- InAuSb2 (space group P-4m2), fixed InGaSb2 cell: PBE average nearest-neighbor distance 2.744 Å, average distance from the Au site to its 4 nearest neighbors 2.702 Å
- TlGaSSe (space group P-6m2), uniaxial [11-20] strain of +3%, laterally clamped: rVV10 average nearest-neighbor distance 2.595 Å, shortest Ga–X distance (X in the first shell) 2.457 Å, longest Ga bond length in the first coordination shell 2.506 Å
- ordered GaSb0.75P0.25 (space group P-43m), fixed Ga4As3P cell: PBEsol average nearest-neighbor distance 2.353 Å, average distance from the Sb site to its 4 nearest neighbors 2.482 Å
- K2BaMgP2O8 (space group P-3m1), -1.5% biaxial strain in the (0001) plane, other dimensions held: r2SCAN average nearest-neighbor distance 1.821 Å, shortest Mg–X distance (X in the first shell) 2.081 Å, longest Mg bond length in the first coordination shell 2.081 Å